At the r²SCAN level, an O atom (bonded to 1 In, 1 Ga and 2 Zn; 2.61 Å from the defect) at an O vacancy holding two H (charge +2; as one H on metal and a hydroxyl; the missing O was bonded to 1 Ga and 3 Zn; nearest metals Ga at 1.8 Å, Zn at 2.1 Å, Zn at 2.3 Å, Zn at 2.8 Å and Zn at 3.3 Å) in In-Ga-Zn oxide (amorphous, 1:3:6 metal atomic ratio) (remark: not checked against measurements; a learned potential made the glass; the structure isn't a minimum in HSE06; without the cell's charged background, about 0.2 eV higher per unit of positive charge; with the core hole its sign may differ) shows an initial-state O 1s core-level shift (CLS) from the mean O binding energy in the defect-free film of 0.45 eV and an initial-state contribution to the O 1s binding energy shift, referenced to the same atom with no defect present of 0.36 eV.
According to r²SCAN, an O atom (neighbours Ga at 1.86 Å (which has 4 O), Zn at 2.02 Å (4 O), Zn at 2.08 Å (4 O), Zn at 2.17 Å (4 O); 2.56 Å from the defect) at an O vacancy (charge +2; the missing O was bonded to 1 In and 2 Ga; nearest metals Ga at 2.4 Å, Zn at 2.7 Å, Ga at 2.7 Å, In at 2.8 Å and Zn at 2.8 Å) in amorphous InGaZnO4 (cooled at 3 K/ps) (remark: not checked against measurements; a learned potential made the glass; without the cell's charged background, about 0.2 eV higher per unit of positive charge; with the core hole its sign may differ) has an initial-state O 1s core-level shift (CLS) from the mean O binding energy in the defect-free film of 0.63 eV and an initial-state contribution to the O 1s binding energy shift, referenced to the same atom with no defect present of 0.37 eV.
At the r²SCAN level, an O atom (bonded to 1 Ga and 3 Zn; 2.90 Å from the defect) at interstitial H (charge +1; as a hydroxyl; nearest metals Zn at 2.4 Å, In at 2.4 Å, Zn at 2.5 Å, Zn at 2.7 Å and Zn at 2.7 Å) in amorphous In-Ga-Zn oxide (In:Ga:Zn = 1:3:2) (remark: not checked against measurements; a learned potential made the glass; without the cell's charged background, about 0.2 eV higher per unit of positive charge; with the core hole its sign may differ) shows an initial-state O 1s core-level shift (CLS) from the mean O binding energy in the defect-free film of -0.16 eV and an initial-state contribution to the O 1s binding energy shift, referenced to the same atom with no defect present of 0.33 eV.
At the r²SCAN level, an O atom (bonded to 1 In, 1 Ga and 2 Zn; 3.20 Å from the defect) at interstitial H (charge -1; as H on metal; nearest metals Zn at 1.6 Å, Zn at 1.7 Å, Zn at 2.9 Å, Ga at 3.2 Å and In at 3.5 Å) in In-Ga-Zn oxide (amorphous, 1:1:4 metal atomic ratio) (remark: not checked against measurements; a learned potential made the glass; usually not the lowest form at this charge; includes a lasting rearrangement of the glass; without the cell's charged background, about 0.2 eV higher per unit of positive charge; with the core hole its sign may differ) shows an initial-state O 1s core-level shift (CLS) from the mean O binding energy in the defect-free film of 0.74 eV and an initial-state contribution to the O 1s binding energy shift, referenced to the same atom with no defect present of 0.01 eV.